DFT results

cubic niobium carbide was studied in rSCAN (remark: without LO-TO splitting), where its top zone-centre optical mode equals 519 cm-1. In experiments on NbC (Fm-3m), the zone-centre TO phonon is 17 THz (zone-centre optical mode, TO and LO not distinguished).